Simulation summary

Na2LiSc3N3Cl3 in #8 by revPBE (remark: doubtful: it includes the strain energy of another functional's geometry) => mixing energy relative to NaScNCl and LiScNCl in the R3m structure -1.331 meV/atom